First-principles data

| formula | system | functional | remark | avg. bond length (stretching bonds) [angstrom] |
|---|---|---|---|---|
| hydroxylated α-cristobalite SiO2(101) (single silanols, 4.9 OH/nm²) | band of the symmetric C-H stretch of CH2 bonded to C and N (mixed with the symmetric C-H stretch of CH3 bonded to C; 2 modes per cell) at the reacting site after the step O-SiMe3* + SiH2(NEt2)2 → O-SiH2(NEt2)* + SiMe3(NEt2) (earlier: SiMe3(NMe2) binds at O-H and loses NMe2 as HNMe2), lateral cell size 1.6 nm² | rev-vdW-DF2 | the product may have lower forms | 1.106 |